Within DFT-r2SCAN, the point defect V_Ta^{0} in Ta2Co (I4/mcm) (Ta-rich limit) (remark: ends as Co on Ta's site beside a vacancy of Co) is found to have an E_form of 3.36 eV.
The point defect Al_Ge in post-perovskite MgGeO3 (Cmcm) (under the most favorable growth conditions for the defect) was studied in r²SCAN with HSE06 band edges (remark: further charges may be stable), where its defect formation enthalpy with the Fermi energy at midgap equals 0.35 eV.
Pd2PtAu2 (R-3m) was studied in DFT-r2SCAN, where its magnitude of CQ(Au) equals 40.2 MHz and its highest Au NQR frequency equals 20.1 MHz.
Within DFT-r2SCAN, HfCo4Cu (F-43m) is found to have a universal anisotropy index (5G_V/GR + KV/KR − 6) of 0.23.
Within DFT-r2SCAN, Au6Zn12Ga (R-3) is found to have a Vzz at the Au nucleus of 10.9 ×10²¹ V/m², a gold electric field gradient (EFG) asymmetry parameter of 0.52, a magnitude of CQ(Au) of 145 MHz and a highest Au NQR frequency of 75.5 MHz.
Zr3Ir2CuGa2Al (Amm2) was studied in DFT-r2SCAN, where its Vzz at the Ir nucleus equals 40.5 ×10²¹ V/m², its iridium electric field gradient (EFG) asymmetry parameter equals 0.20, its magnitude of CQ(Ir) equals 798 MHz and its highest Ir NQR frequency equals 402 MHz.
Within DFT-r2SCAN, CsEu2F7 (C2/m) is found to have a cohesion energy of 4.90 eV per atom and a theoretical density of 5.07 g/cc.
Within DFT-r2SCAN, Ca2Pt2Cu (Immm) is found to have a Vzz at the Pt nucleus of -36.2 ×10²¹ V/m² and a platinum electric field gradient (EFG) asymmetry parameter of 0.84.
Within r²SCAN+rVV10, an IrTe2 contact to single-layer PtSe2 is found to have a ΔE_vac on adding the sheet of -0.066 eV.
chantalite (CaAl2SiO4(OH)4) (for T = 300 K) was studied in DFT-r2SCAN, where its 90% thermal conductivity accumulation frequency equals 288 cm⁻¹.
Ag3PdF7 (Cm) was studied in DFT-r2SCAN, where its Ag RMS displacement per axis at 298 K equals 0.148 Å, its Pd RMS displacement per axis at 298 K equals 0.104 Å and its F RMS displacement per axis at 298 K equals 0.156 Å.
CoRhPt2 (Cmmm) was studied in r²SCAN + spin-orbit coupling, where its MCA constant equals 1.01 MJ/m³, its magnetic anisotropy ΔE equals 0.35 meV per magnetic atom, its magnetocrystalline anisotropy field μ₀H_A equals 3.8 T, its magnetic hardness parameter κ equals 1.70 and its theoretical maximum energy product equals 87 kJ/m³.
Within DFT-r2SCAN, an a-Sc0.7Hf0.3O1.65 gate dielectric on single-layer WS2 (remark: a learned potential made the glass; this method failed its lab check) is found to have a gate insulator density ρ_ins of 5.590 g/cc and an ε_inf (insulator) of 4.189.
CaYCuTe2Se (Cmcm) was studied in HSE06 + spin-orbit coupling, where its intrinsic thermopower at 900 K with a scattering rate proportional to the density of states equals 29 μV/K.
HfNiPt (P4/nmm) was studied in DFT-r2SCAN, where its Vzz at the Hf nucleus equals -1.84 ×10²¹ V/m², its magnitude of CQ(Hf) equals 150 MHz and its highest Hf NQR frequency equals 32.2 MHz.
Within DFT-r2SCAN, the InAlAs2(001)/ScSi interface is found to have an interfacial energy γ of -0.71 J m-2.
SnBS3 (P2_1/c) was studied in r²SCAN + spin-orbit coupling, where its electrical conductivity per relaxation time σ/τ of the undoped material in its most conductive direction at 900 K equals 0.00017 ×10¹⁸ per Ω m s, its σ/τ (no doping, second principal direction, T = 900 K) equals 8.4e-05 ×10¹⁸ per Ω m s and its smallest eigenvalue of the σ/τ tensor at zero doping and 900 K equals 2.4e-05 ×10¹⁸ per Ω m s.
Ca2N2Se (P-1) was studied in r²SCAN shifted to the HSE06 gap, where its direct absorption coefficient at 589 nm equals 11 per μm.
Within DFT-r2SCAN, Ce6Os2Pb (C2/m) is found to have a Vzz at the Os nucleus of 43.6 ×10²¹ V/m², an osmium electric field gradient (EFG) asymmetry parameter of 0.08, a magnitude of CQ(Os) of 906 MHz, a highest Os NQR frequency of 453 MHz and a lead electric field gradient (EFG) asymmetry parameter of 0.42.
Within r²SCAN+rVV10, GaAs(111)B [F-43m]/AlAs(111)A [F-43m], coincidence cell 3 is found to have an interface dipole Δ of 0.47 eV.
Within r²SCAN + spin-orbit coupling, p-type conduction in PbBi4Te7 (P-3m1) (remark: The undoped crystal's own electrons and holes change the coefficient by 10 μV/K or more up to 10¹⁹ per cm³ at 300 K, up to 10²⁰ at 600 K and up to 10²⁰ at 900 K, and the second set's often at heavier doping and lower temperature too. Those values hang on the gap, and on giving electrons and holes the same relaxation time. r2SCAN usually makes a gap too narrow. HSE06 gives these bands a gap of 0.07 eV) is found to have a S at carrier concentration 1e+21 cm⁻³ and T = 300 K of 21 μV/K.
Zr6FeZn (I4/mmm) was studied in r²SCAN + spin-orbit coupling, where its orbital moment of Fe for c-axis magnetisation equals 0.036 Bohr magnetons and its orbital moment per Fe atom (M ∥ a) equals 0.039 Bohr magnetons.
LaIrPd2Al4 (R-3m) was studied in DFT-r2SCAN, where its Vzz at the Ir nucleus equals 1.48 ×10²¹ V/m² and its iridium electric field gradient (EFG) asymmetry parameter equals 0.00.
Within r²SCAN with HSE06 band edges, Se on O's site in Tb3ONSe2 (C2/m) (in the growth that favours it most) is found to have a formation energy at the VBM for charge state +2 of -0.19 eV and a formation energy at the VBM for charge state 0 of 2.05 eV.
La2ZnN2 (I4/mmm) was studied in DFT-r2SCAN, where its visible light transmission (VLT) through a 10 nm film equals 49 %.
Within r²SCAN+rVV10, Ba3AgU2S9 (P3m1) is found to have a first-neighbor distance r(U–S) of 2.47 Å, a first-neighbor distance r(Ag–S) of 2.58 Å and a first-neighbor distance r(Ba–S) of 3.43 Å.
PdAuSn4 (P2_1/c) was studied in DFT-r2SCAN, where its Vzz at the Au nucleus equals 17.9 ×10²¹ V/m² and its gold electric field gradient (EFG) asymmetry parameter equals 0.50.
Mn2Pd9Au (P4/mmm) was studied in DFT-r2SCAN, where its Vzz at the Au nucleus equals 1.73 ×10²¹ V/m² and its gold electric field gradient (EFG) asymmetry parameter equals 0.00.
Within DFT-r2SCAN, Ba2CeNpO6 (Fm-3m) is found to have a cohesion energy of 6.34 eV per atom and a theoretical density of 7.10 g/cc.
Within r²SCAN + spin-orbit coupling, MgTiCoNi (F-43m) is found to have a MCA constant of -0.19 MJ/m³ and a magnetic anisotropy ΔE of -0.063 meV per magnetic atom.
TlRaIO6 (P312) was studied in DFT-r2SCAN, where its Tl RMS displacement per axis at 0 K equals 0.034 Å, its Ra RMS displacement per axis at 0 K equals 0.035 Å, its I RMS displacement per axis at 0 K equals 0.033 Å and its O RMS displacement per axis at 0 K equals 0.063 Å.
The point defect Cl_O in CaTi2O5 (Pbam) (defect at 4f (0, 0.5, 0.29), synthesis conditions under which it forms most readily) was studied in r²SCAN with HSE06 band edges (remark: further charges may be stable), where its defect formation enthalpy with the Fermi energy at midgap equals 0.02 eV.